DFT results

crystal & case & method & remark & result \\
\hline
the reaction RhH(PF3)4* → Rh(PF3)4* + H* on Rh(111) precovered with 7.6 O per nm² & 1.57 nm² cell & harmonic transition-state theory on rev-vdW-DF2 & this method missed its lab check on clean surfaces' barriers; an adsorbed state may be short-lived; it may split as it lands; the layer has a lower arrangement that the search missed; the search may have missed a lower arrangement of the layer; may be too fast, as any rise to the separated fragments isn't counted & log10 of the forward rate constant in s⁻¹ (200 °C) 2.7; log10 of the forward rate constant in s⁻¹ (300 °C) 4.3; log10 of the forward rate constant in s⁻¹ (400 °C) 5.4 \\
polar orthorhombic (Pca21) HfO2 with Al on 3.12% of the cation sites and V on 3.12% of the cation sites & zero external stress, single Hf30AlVO64 SQS cell, concerted ferroelectric switching via tetragonal geometry & LDA & the same calculation in r2SCAN+rVV10 missed its lab check; the tetragonal structure is distorted; real films switch at far lower fields & intrinsic coercive field from the path's steepest slope (forward) 13.8 MV/cm; intrinsic coercive field from the path's steepest slope (backward) 14.2 MV/cm \\
amorphous In-Zn oxide (In:Zn = 1:5) & O atom (bonded to 1 In and 3 Zn; 2.96 Å from the defect) (the lower in coupling of 2 such) at an O vacancy (charge +2; the missing O was bonded to 2 In and 2 Zn; nearest metals Zn at 2.3 Å, Zn at 2.4 Å, In at 2.4 Å, In at 2.7 Å and Zn at 2.9 Å) & LAK on r²SCAN geometries & such values missed their lab check; a learned potential made the glass & quadrupole coupling C_Q of ¹⁷O -3.49 MHz \\
gas-phase oxidative addition RhCp(CO) + H2S → RhHCp(SH)(CO) & - & r²SCAN-D4//ωB97X-D3(BJ) & the same calculation in ωB97M-V missed its lab check on transition metals' reaction enthalpies & reaction enthalpy at 298 K -170.0 kJ/mol \\